## Mg$_4$WTe$_3$O$_{16}$ in C2, biaxially strained by -2% in the (001) plane
PET-OMAD-S+D3(BJ) (machine-learned potential) results
total energy per atom referenced to zero strain: 7.514 meV per atom
⟨σ$_∥$⟩ (tension positive): -5.642 GPa

## SrCuSeF in P4/nmm, +1.5% biaxial strain in (001), no Poisson relaxation
CHGNet 0.3.0 (machine-learned potential) results
total energy per atom referenced to zero strain: 2.854 meV per atom
⟨σ$_∥$⟩ (tension positive): 1.548 GPa

## Ga6P2AsSb3 in P3m1, -1% biaxial strain in the (0001) plane
MS-B86bl results
total energy per atom referenced to zero strain: 2.171 meV per atom
⟨σ$_∥$⟩ (tension positive): -1.516 GPa

## HfRhP in Pnma, +3% biaxial strain in (001), no Poisson relaxation
HSE03 results
total energy per atom referenced to zero strain: 38.48 meV per atom
⟨σ$_∥$⟩ (tension positive): 12.78 GPa

## CuGaTi2O6 in R3, -1.2% biaxial strain in the (10-10) plane
MACE-MPA-0 (machine-learned potential) results
total energy per atom referenced to zero strain: 2.475 meV per atom
⟨σ$_∥$⟩ (tension positive): -3.153 GPa

## corundum-type Ga$_2$O$_3$, biaxially strained by +1.2% in the (10$\bar{1}$0) plane
MACE-MPA-0 (machine-learned potential) results
total energy per atom referenced to zero strain: 2.808 meV per atom
⟨σ$_∥$⟩ (tension positive): 3.716 GPa

## AgGaP$_2$Se$_6$ in P$\bar{3}$1c, +1% biaxial strain in (0001), no Poisson relaxation
r2SCAN+D3(BJ) results
total energy per atom referenced to zero strain: 1.827 meV per atom
⟨σ$_∥$⟩ (tension positive): 1.322 GPa

## Pb$_6$CdS$_7$ in I4/mmm, biaxially strained by -0.5% in the (001) plane
r2SCAN meta-GGA results
total energy per atom referenced to zero strain: 0.656 meV per atom
⟨σ$_∥$⟩ (tension positive): -0.717 GPa

## CH$_7$N$_7$O$_4$ in Pc, biaxially strained by +0.75% in the (001) plane
r2SCAN+D4 results
total energy per atom referenced to zero strain: 0.073 meV per atom
⟨σ$_∥$⟩ (tension positive): 0.164 GPa

## SiO$_2$ in P2$_1$/c, biaxially strained by -2% in the (001) plane
SevenNet-0+D3(BJ) (machine-learned potential) results
remark: doubtful
total energy per atom referenced to zero strain: 1.914 meV per atom
⟨σ$_∥$⟩ (tension positive): -1.049 GPa

## Sn$_3$O$_4$ in P2$_1$/c, biaxially strained by -1.5% in the (100) plane
r2SCAN+rVV10 results
total energy per atom referenced to zero strain: 4.535 meV per atom
⟨σ$_∥$⟩ (tension positive): -2.757 GPa

## L12 TiPd$_3$, biaxially strained by +1.2% in the (111) plane
MEAM (force field) results
total energy per atom referenced to zero strain: 3.644 meV per atom
⟨σ$_∥$⟩ (tension positive): 3.161 GPa

## FeRu$_3$Al$_{12}$ in Amm2, biaxially strained by -1.5% in the (001) plane
r2SCAN meta-GGA results
total energy per atom referenced to zero strain: 6.008 meV per atom
⟨σ$_∥$⟩ (tension positive): -3.833 GPa

## Hg$_3$Zn$_3$Se$_4$Te$_2$ in P3m1, biaxially strained by +2% in the (0001) plane
PET-MAD-S 1.6 (machine-learned potential) results
total energy per atom referenced to zero strain: 5.640 meV per atom
⟨σ$_∥$⟩ (tension positive): 1.595 GPa

## ordered GeSSe$_{0.5}$Te$_{0.5}$ in Pm, +1.5% biaxial strain in (100), no Poisson relaxation
rev-vdW-DF2 results
remark: doubtful
total energy per atom referenced to zero strain: 4.065 meV per atom

## LaAgW$_2$O$_8$ in I$\bar{4}$, uniaxial [110] strain of +1.5%, laterally clamped
DFT (PBEsol) results
total energy per atom referenced to zero strain: 0.915 meV per atom
σ (uniaxial, tension positive): 1.825 GPa

## ordered InTe$_{0.5}$Se$_{0.5}$ in Fmmm, biaxially strained by -1.5% in the (010) plane
DFT (PBEsol) results
total energy per atom referenced to zero strain: 3.040 meV per atom
⟨σ$_∥$⟩ (tension positive): -1.068 GPa

## CuGaSnSe4 in I-4, +2% biaxial strain in the (001) plane
r2SCAN meta-GGA results
total energy per atom referenced to zero strain: 3.146 meV per atom
⟨σ$_∥$⟩ (tension positive): 1.004 GPa

## Sn$_7$Se$_5$Te$_2$ in R$\bar{3}$m, applied [0001]–[1$\bar{1}$00] shear of +2.25%
DFT (PBEsol) results
total energy per atom referenced to zero strain: 2.151 meV per atom
shear stress σ$_s$: 1.103 GPa

## Mg2Hg3Zn2Te7 in R3m, -1.5% biaxial strain in the (10-10) plane
r2SCAN meta-GGA results
total energy per atom referenced to zero strain: 3.273 meV per atom
⟨σ$_∥$⟩ (tension positive): -1.036 GPa

## Al$_3$BAs$_3$Sb in Amm2, uniaxial [001] strain of -3%, laterally clamped
r2SCAN meta-GGA results
total energy per atom referenced to zero strain: 8.136 meV per atom
σ (uniaxial, tension positive): -3.990 GPa

## Zr$_3$GeO$_8$ in I$\bar{4}$2m, uniaxial [001] strain of +1.6%, laterally clamped
rigid-ion Morse (force field) results
total energy per atom referenced to zero strain: 3.690 meV per atom
σ (uniaxial, tension positive): 6.460 GPa

## GeSi$_8$C in R3m, -1.5% strain applied along the [11$\bar{2}$0] axis
SevenNet-l3i5 (machine-learned potential) results
total energy per atom referenced to zero strain: 1.288 meV per atom
σ (uniaxial, tension positive): -1.446 GPa

## NaCa$_2$Ga$_4$ in Immm, biaxially strained by -2.25% in the (100) plane
MACE-MPA-0 (machine-learned potential) results
remark: doubtful: it relaxed to a cell whose proportions differ from the given one's by over 8%
total energy per atom referenced to zero strain: 4.211 meV per atom
⟨σ$_∥$⟩ (tension positive): -1.101 GPa